First-principles data

CH3CH(CH3)O adsorbed on W(110) | rev-vdW-DF2 | shortest bond from adsorbate O to surface W: 2.13 Å | C-C bond length within the adsorbate: 1.51 Å | C-O bond length within the adsorbate: 1.49 Å